First-principles data

GaH + H₃Ge–NHSiH₃ insertion reaction
functional: OrbMol (a learned potential, on PBE0 structures)
binding energy of the complex: 21.11 kJ/mol
insertion barrier: 54.15 kJ/mol
reaction energy: -131.14 kJ/mol

insertion of Sn(CH₃)₂ into the H₃Sn–Cl bond
functional: CCSD(T) at the basis limit
binding energy of the complex: 30.92 kJ/mol
insertion barrier: -17.24 kJ/mol
reaction energy: -149.76 kJ/mol

SiH(SiH₃) + H₃Si–PH₂ insertion reaction
functional: OrbMol (a learned potential, on PBE0 structures)
binding energy of the complex: 105.62 kJ/mol
insertion barrier: -14.44 kJ/mol
reaction energy: -225.00 kJ/mol

AlCl + H₃Si–OH insertion reaction
functional: CCSD(T) (PySCF, jul-cc-pV(D+d)Z)
binding energy of the complex: 29.36 kJ/mol
insertion barrier: 47.76 kJ/mol
reaction energy: -116.16 kJ/mol

insertion of AlF into the H₃Ge–Cl bond
functional: CCSD(T) at the basis limit
binding energy of the complex: 15.24 kJ/mol
insertion barrier: 65.29 kJ/mol
reaction energy: -175.01 kJ/mol

the insertion of AlF into H3Sn-PH2
functional: CCSD(T) at the basis limit
binding energy of the complex: 10.94 kJ/mol
insertion barrier: 68.65 kJ/mol
reaction energy: -103.26 kJ/mol

the insertion of SiCl(NH2) into H3Si-I
functional: OrbMol (a learned potential, on PBE0 structures)
binding energy of the complex: 11.92 kJ/mol
insertion barrier: 49.13 kJ/mol
reaction energy: -113.92 kJ/mol

Al(NH₂) + H₃Si–OCH₃ insertion reaction
functional: CCSD(T) at the basis limit
binding energy of the complex: 19.68 kJ/mol
insertion barrier: 16.22 kJ/mol
reaction energy: -139.68 kJ/mol

the insertion of AlH into H3Si-PH2
functional: r²SCAN (PySCF)
binding energy of the complex: 51.01 kJ/mol
insertion barrier: 1.15 kJ/mol
reaction energy: -168.00 kJ/mol

SnHCl + H₃Sn–OH insertion reaction
functional: ωB97M-V (Psi4, def2-TZVPD)
binding energy of the complex: 90.08 kJ/mol
insertion barrier: -18.94 kJ/mol
reaction energy: -96.21 kJ/mol

insertion of SiFCl into the H₃SiH₂Si–Cl bond
functional: CCSD(T) at the basis limit
binding energy of the complex: 16.06 kJ/mol
insertion barrier: 42.79 kJ/mol
reaction energy: -156.16 kJ/mol

SiHF + H₃Si–OH insertion reaction
functional: OrbMol (a learned potential, on PBE0 structures)
binding energy of the complex: 54.75 kJ/mol
insertion barrier: -11.05 kJ/mol
reaction energy: -197.70 kJ/mol

SiH₂ + H₃Si–NH₂ insertion reaction
functional: MP2 (Psi4)
binding energy of the complex: 98.47 kJ/mol
insertion barrier: -48.54 kJ/mol
reaction energy: -224.68 kJ/mol

the insertion of GaH into H3Si-OH
functional: CCSD(T) (PySCF, jul-cc-pV(D+d)Z)
binding energy of the complex: 16.62 kJ/mol
insertion barrier: 62.26 kJ/mol
reaction energy: -65.66 kJ/mol

insertion of SiH(OH) into the H₃Ge–F bond
functional: r²SCAN (PySCF)
binding energy of the complex: 27.99 kJ/mol
insertion barrier: -23.88 kJ/mol
reaction energy: -297.09 kJ/mol

CF₂ + H₃Si–NH₂ insertion reaction
functional: CCSD(T) (PySCF, jul-cc-pV(D+d)Z)
binding energy of the complex: -5.35 kJ/mol
insertion barrier: 5.25 kJ/mol
reaction energy: -177.83 kJ/mol